First-principles data

MgPdIn₃ (space group C2/m)
functional: r2SCAN+rVV10
magnetic moment per atom: 0.0 Bohr magnetons per atom

Th₂In (space group I4/mcm), (201) slab
functional: r2SCAN+rVV10
surface energy per unit area: 1.4 J/m²

ZrSnO4 (space group Cmmm), temperature: 300, carriers: electrons, doping: 19
functional: DFT-r2SCAN
AMSET n-type PF_best/PF_worst at 300 K and the optimal doping for the best axis: 1.3
zT_max (n-type, 300 K, assumed κ_lat): 0.12
electron deformation potential: 4.9 eV
ε_∞ (AMSET input): 4.3
AMSET input static dielectric constant ε_0: 18.4

Y₃Ni₄As₄ (space group Immm)
functional: DFT-r2SCAN
crystal density: 7.08 g cm⁻³
formation energy with respect to competing phases: 52 meV/atom
cohesive energy E_c: 4.89 eV/atom
N(E_F): 0.42 per eV per atom

In24RuAs7Se24 (space group P1)
functional: r2SCAN+rVV10
bulk elastic modulus: 36 GPa

SrAlH₅ (space group Pnma)
functional: DFT-r2SCAN
crystal density: 2.27 g cm⁻³
formation energy with respect to competing phases: 55 meV/atom
cohesive energy E_c: 2.80 eV/atom

Y₄Te₃Se₄ (space group C2/m)
functional: r2SCAN+rVV10
G-modulus: 26 GPa
E-modulus: 66 GPa

LuBiO₃ (space group R3c), (11-20) slab
functional: DFT-r2SCAN
remark: perhaps lowered by a distortion
surface energy per unit area: 1.0 J/m²

Cs₃GaO₃ (space group C2/m)
functional: DFT-HSE06
calculated smallest direct gap: 4.26 eV
bandgap calculated with spin–orbit coupling (SOC): 4.26 eV

Sc₂GeO₂ (space group I4/mmm)
functional: DFT-r2SCAN
G-modulus: 26 GPa
E-modulus: 71 GPa

La3CoO7 (space group Cmcm)
functional: DFT-r2SCAN
G-modulus: 49 GPa
E-modulus: 129 GPa

Si₂₄Se₄₇S (space group P1)
functional: rev-vdW-DF2
heat of formation: -0.4 eV/atom

Bi10Te3 (space group R-3m), neutral Bi vacancy
functional: r2SCAN+rVV10
net moment change per monovacancy (ΔM_vac): 0.00 μ_B

NaRh₄As₁₂ (space group Im-3)
functional: DFT-PBEsol
calculated bandgap energy: 0.0 eV

BaSm₂CoO₅ (space group Immm), (013) slab
functional: r2SCAN+U
E_ads (NH₃, metal/metalloid ion site): -0.79 eV

Cu₂HfGa (space group Fm-3m)
functional: DFT-r2SCAN
V/N: 14 Å³/atom

GdCrTeO₆ (space group P-31c)
functional: DFT-HSE06
calculated smallest direct gap: 4.57 eV
bandgap calculated with spin–orbit coupling (SOC): 4.53 eV

FeCo₂Pb₃ (space group Pmma)
functional: DFT-r2SCAN
bulk elastic modulus: 73 GPa

La₃SbI₃ (space group I4₁32)
functional: DFT-r2SCAN
G-modulus: 14 GPa
E-modulus: 35 GPa

Hf₂Ni₃Al₅ (space group Fm-3m), (100) slab, no spin
functional: DFT-r2SCAN
surface energy per unit area: 1.6 J/m²

TmAu (space group Cmcm)
functional: DFT-r2SCAN
crystal density: 13.49 g cm⁻³
formation energy with respect to competing phases: -97 meV/atom
N(E_F): 0.67 per eV per atom

GdScO₃ (space group Pnma), ion: O, by: vacancy, directions: 1
functional: a search for hops corrected in HSE06 (with a learned potential, which alone relaxed some or all structures)
remark: here with no correction for the supercell's size
HSE06 hybrid-functional diffusion barrier of oxygen vacancies along the easiest route: 0.55 eV

La₁₂Y₁₁GaO₂₄(O₂)₁₂ (space group Cm), (11-1) slab
functional: DFT-r2SCAN
surface energy per unit area: 0.9 J/m²

Ga₂GeSe (space group I-42d)
functional: QSGW with the vertex
quasiparticle band gap from QSGW including vertex corrections: 1.37 eV
lowest direct QP bandgap (QSGW incl. vertex correction): 1.37 eV